Calculated properties

Compound  Symmetry  System  Method  Remark  Result
Pca2_1 HfO₂:Mo with 6.25% Mo and 3.12% charge-compensating vacancies, both on the cation sublattice  -  zero stress, one Hf₂₉Mo₂O₆₄ SQS supercell, coherent switching path through the t-phase  r2SCAN  the same calculation in r2SCAN+rVV10 missed its lab check; the tetragonal structure is distorted; real films switch at far lower fields  intrinsic coercive field from the path's steepest slope (forward) 17.3 MV/cm; intrinsic coercive field from the path's steepest slope (backward) 11.0 MV/cm
CrB-type AlZr  Cmcm  single-crystalline, (101) top surface, I ∥ [10-1], specularity parameter p = 0 at all surfaces  r2SCAN + a Boltzmann size-effect model  not checked against measurements; its bulk resistivity comes from a calculation that missed its lab check  thin-film resistivity at 295 K (5 nm thick) 56.2 μΩ cm; thin-film resistivity at 295 K (10 nm thick) 44.0 μΩ cm; thin-film resistivity at 295 K (20 nm thick) 37.9 μΩ cm
aqueous equilibrium [Fe(CN)5(H2O)]²⁻ + CN⁻ ⇌ [Fe(CN)6]³⁻ + H2O  -  ligand, in any protonation state: cyanide  ωB97M-V/SMD//B3LYP-D4 with 12 explicit outer waters  this method missed its lab check; the method's mean absolute error on like measurements is 1.8 log units  log10 of the binding constant at 25 °C 6.8; standard Gibbs energy of reaction at 25 °C -38.6 kJ/mol
wurtzite GaN(0001) sandwiched between short-circuited N-terminated WN(0001) electrodes  -  8 cation planes in the film, lattice mismatch taken up by straining the NiAs-type WN, sharp-interface monodomain model  r2SCAN+rVV10  the same calculation in HSE06 missed its lab check; an electrode reconstructed; in GaN, electron barriers came out too high and hole barriers too low  electron barrier (interface that the polarization points away from) 1.58 eV; electron barrier (interface that the polarization points toward) 1.65 eV; hole barrier (interface that the polarization points away from) 0.75 eV; hole barrier (interface that the polarization points toward) 0.68 eV
the gas-phase dissociative ionization e⁻ + Ga(CF3)2 → Ga(CF3) + CF3⁺ + 2 e⁻  -  -  r2SCAN-D4//ωB97X-D3(BJ)  not checked against measurements  thermochemical threshold energy at 0 K 10.33 eV
F_O defect in amorphous InGaZnO₄  -  O site, original bond lengths 1.89 Å (Ga), 2.02 Å (Zn), 2.18 Å (In)  HSE06 (relaxed in HSE06)  a learned potential made the glass; not checked against measurements; one site in one model  transition level below conduction band (+1/-1) -1.25 eV
HfO₂ in the antipolar Pbca structure, dual-substituted on the cation sublattice with 6.25% Al and 6.25% Ta  -  fully relaxed Hf₂₈Al₂Ta₂O₆₄ supercell, one special quasi-random structure  PBEsol  not checked against measurements  energy relative to the polar Pca21 phase 0.5 meV per formula unit
beta-Si₃N₄ (0001) (clean surface)  -  S atom (in SH; bonded to H, and to Si of the surface; donating an H bond to N) of reacted H2S (split into SH (on Si) and H (on N)), adsorbed at an areal density of 0.67/nm²  r2SCAN ΔSCF on r2SCAN+rVV10 geometries  its lab check passed, but had no case like this; the surface is metastable, as it has a lower form; other products may be lower  core-level S 2p3/2 binding energy (from the vacuum level of the adsorbate-free surface, calibrated to one measured line) 167.33 eV